{"formula": "NpOS", "sg": "P4/nmm", "case": "(100) slab, 3.7 Å thick layer", "xc": "DFT (PBEsol)", "remark": "doubtful", "WF [eV]": 4.8}
{"formula": "Mo2SeTe3", "sg": "P2/m", "case": "sheet, 1 monolayer", "xc": "r2SCAN+rVV10", "remark": "doubtful", "E_vac − E_VBM [eV]": 5.0}
{"formula": "BaSiF6", "sg": "Fm-3m", "case": "(110) slab, 15.1 Å thick layer", "xc": "PET-MAD-S 1.6 (machine-learned potential)", "specific surface energy [J/m²]": 0.5}
{"formula": "TiZr2TaSe8", "sg": "C2/m", "case": "neutral Se vacancy (V(Se)) (site 4 of 4), simulation box of 24 atoms", "xc": "rVV10", "density of electronic states g(E) within roughly 0.4 eV on either side of the Fermi level [states/eV per atom]": 0.588}
{"formula": "Sc6InAl5", "sg": "C2/m", "case": "Cd substituting for Al (site 3 of 3), 1 in 10", "xc": "HSE06 hybrid DFT", "density of electronic states g(E) within roughly 0.4 eV on either side of the Fermi level [states/eV per atom]": 0.358}
{"formula": "InAl2P3", "sg": "R3", "case": "Ge substituting for Al (site 1 of 2), 1 in 16", "xc": "DFT (PBEsol)", "theoretical max. energy gap near E_F [eV]": 1.231, "theoretical gap between the highest occupied and lowest unoccupied levels [eV]": 0.000}
{"formula": "In2Sb2TeS5", "sg": "Cm", "xc": "rVV10", "formation enthalpy [eV/atom]": -0.4}
{"formula": "Al4PAs2Sb", "sg": "Amm2", "case": "neutral Al vacancy (V(Al)) (next to 2 As and 2 P), vs. pure elements, 32 atoms/cell", "xc": "PET-OMat-S (machine-learned potential)", "E_f [eV]": 3.8}
{"formula": "TiTa", "sg": "P4/nmm", "case": "(001) surface, 19.3 Å film", "xc": "r2SCAN+rVV10", "WF [eV]": 3.4}
{"formula": "Zn4SiGe3O12", "sg": "R3", "xc": "MACE-MPA-0 (machine-learned potential)", "bulk modulus [GPa]": 193}
{"formula": "Au4Cu2Zn3", "sg": "C2/m", "case": "(001) slab, 5.9 Å thick layer", "xc": "DFT (PBEsol)", "WF [eV]": 4.8}
{"formula": "Y4Sc3", "sg": "I4/mmm", "xc": "DFT-LDA", "remark": "doubtful: it includes the strain energy of another functional's geometry", "formation enthalpy [eV/atom]": 0.1}